Calculated properties

ordered Ta0.5Nb0.5MoC (space group P3m1); DFT (r2SCAN); cell length a: 3.098 angstrom; unit cell dimension c: 9.518 angstrom
BaRh2Zn (space group R3m); r2SCAN+SOC; N(E) within ~0.2 eV of E_F: 0.949 states/eV per atom; mean carrier speed at the Fermi energy: 2.019 10⁵ m/s